Simulation summary

| compound | symmetry | case | theory | remark | result |
|---|---|---|---|---|---|
| AgIBr6 | #225 | - | DFT-HSE06 | - | theoretical band-gap energy 0.00 eV |
| Y2Zr2O7 | #12 | - | DFT-r2SCAN | - | lowest Γ-point phonon frequency excluding acoustic modes (imaginary reported as negative) 72.17 1/cm; direction-averaged lattice contribution to the thermal conductivity at 300 K 4.580 W/mK; directionally averaged lattice thermal conductivity at 300 K without isotope scattering 4.588 W/mK |
| WIr2Cu | #139 | - | PET-OMat-S (machine-learned potential) | without LO-TO splitting | maximum zone-center phonon frequency (no LO-TO splitting) 208 1/cm |
| MgZnAl | #74 | - | DFT-HSE06 | without LO-TO splitting | maximum zone-center phonon frequency (no LO-TO splitting) 374 1/cm |
| MgHg2ZnTe4 | #160 | - | DFT-HSE06 | - | E_form -0.54 eV atom⁻¹ |
| Ta3TiV2N6 | #174 | - | SCAN+rVV10 | - | volume 10.4 Å³ per atom |
| Ta2Mo3 | R-3m | on the lattice of V2Mo3 | DFT-PBEsol | - | lowest Γ-point phonon frequency excluding acoustic modes (imaginary reported as negative) 186.6 1/cm |
| Mg4Ga4P3N | I4mm | - | DFT-PBEsol | - | E_form -0.32 eV atom⁻¹ |
| SrAuIn2Ge | I4mm | +1% uniaxial strain along [110], other dimensions held | DFT-r2SCAN | - | electronic density of states near the Fermi level (within about 0.2 eV) 0.237 states/eV per atom; strain-induced change in total energy 0.721 meV per atom; applied uniaxial stress (σ > 0 for tension) 0.933 GPa |
| HfPt4S10 | #12 | - | r²SCAN+rVV10 | without LO-TO splitting | maximum zone-center phonon frequency (no LO-TO splitting) 359 1/cm |
| ordered MgSe0.5Te0.5 | #122 | under biaxial strain of +1.5% in the (100) plane | DFT-r2SCAN | - | volume 30.0 Å³ per atom |
| RhPt2Si | #12 | - | DFT-HSE06 | doubtful: it includes the strain energy of another functional's geometry | E_form -0.68 eV atom⁻¹ |